Simulation summary

Calculations on Na interstitial at the Si-core 30° Shockley partial dislocation in cubic silicon carbide (SiC) (F4̄3m, No. 216) (Burgers vector 1/6⟨112⟩, line along ⟨110⟩, glide plane (111), core structure: glide set, with its core atoms paired along the line, one defect per 12.3 Å of line) with r2SCAN (remark: this method missed its lab check in Si) yield a defect–dislocation binding energy at EF = EV + 0.49 eV, positive for attraction of 3.94 eV and a defect–dislocation binding energy at EF = EV + 1.72 eV, positive for attraction of 3.94 eV.